Computed values

SCAN gives CsGeBrCl$_{2}$ [No. 8] (remark: doubtful: it includes the strain energy of another functional's geometry) an alloy formation enthalpy from the R3m parent compounds CsGeCl$_{3}$ and CsGeBr$_{3}$ of 2.241 meV/atom.